According to HSE, a V_Si(H)_3 complex in the near-interface region of Si3N4 on Si(001) (3.8 Å into the Si from interface 1) (remark: one site in one model; the defect moves or rebonds away from this site; includes a wider rearrangement of the stack; its rebonding leaves an atom further out short of a bond; not checked against measurements) has a binding energy (positive if bound) relative to 3 free H atoms (charge -1 before and after) of 8.55 eV.